Calculated properties

r2SCAN gives Sr2GeTe (space group Cmcm, No. 63) a total magnetic moment per atom of 0.0 μB per atom. r²SCAN+rVV10 predicts that SnKBr2F (space group Imm2, No. 44) has a total magnetic moment per atom of 0.0 μB per atom. PBE predicts that RhBe (space group Pm-3m) has a total magnetic moment per atom of 0.0 μB per atom. r2SCAN predicts that AlNaF4 (space group Pnc2, No. 30) has a total magnetic moment per atom of 0.0 μB per atom. r2SCAN gives Cu5NiLu6Si6 (space group P-62m, No. 189) a total magnetic moment per atom of 0.0 μB per atom. r2SCAN gives LaSrNaBr6 (space group P3, No. 143) a total magnetic moment per atom of 0.0 μB per atom. r²SCAN+rVV10 predicts that SrFe2P2 (space group I4/mmm) has a total magnetic moment per atom of 0.0 μB per atom. r2SCAN gives Zn2Cu2Ge (space group P-3m1, No. 164) a total magnetic moment per atom of 0.0 μB per atom. r2SCAN predicts that Al5Pt3Si (space group P4/nmm, No. 129) has a total magnetic moment per atom of 0.0 μB per atom. r2SCAN predicts that YPb2SbO6 (space group C2/c, No. 15) has a total magnetic moment per atom of 0.0 μB per atom. r2SCAN predicts that Ag44O15 (space group P-42m, No. 111) has a total magnetic moment per atom of 0.0 μB per atom. r2SCAN predicts that AuSbI3Br (space group P2_1, No. 4) has a total magnetic moment per atom of 0.0 μB per atom. r²SCAN+rVV10 predicts that Zn5Sb2Br4 (space group P321, No. 150) has a total magnetic moment per atom of 0.0 μB per atom. r2SCAN gives Hf2PTe (space group P6_3/mmc, No. 194) a total magnetic moment per atom of 0.0 μB per atom. r²SCAN+rVV10 gives AgIF4 (space group I4/mcm) a total magnetic moment per atom of 0.0 μB per atom. r2SCAN gives ZrGeAs (space group P4/nmm, No. 129) a total magnetic moment per atom of 0.0 μB per atom. r2SCAN predicts that IrMoSi (space group Pnma, No. 62) has a total magnetic moment per atom of 0.0 μB per atom. r2SCAN gives CsPoF5 (space group P4mm) a total magnetic moment per atom of 0.0 μB per atom. r2SCAN gives ZrTiNb8 (space group R3m) a total magnetic moment per atom of 0.0 μB per atom. r²SCAN+rVV10 gives InPdSb (space group F-43m, No. 216) a total magnetic moment per atom of 0.0 μB per atom. r2SCAN predicts that ReAlO5 (space group Cc, No. 9) has a total magnetic moment per atom of 0.0 μB per atom. r²SCAN+D4 gives ZnWO2Cl4 (space group Cm) a total magnetic moment per atom of 0.0 μB per atom. r2SCAN gives Th3C2As (space group P6_3/mmc, No. 194) a total magnetic moment per atom of 0.0 μB per atom. HSE06 gives β-GaSe (space group P6_3/mmc, No. 194) a total magnetic moment per atom of 0.0 μB per atom.